DFT results

## rhombohedral ordered Sn0.5Ge0.5Se (space group R-3m), +0.5% biaxial strain in the (0001) plane
PBEsol+SOC results
atomic volume: 24 Å³/atom

## tetragonal Ga5Li2 (space group P4/mbm)
PBEsol results
remark: doubtful: the k-mesh, or the interpolation on it, may be too coarse
average DOS within approximately ±0.4 eV of the Fermi level: 0.322 states/eV per atom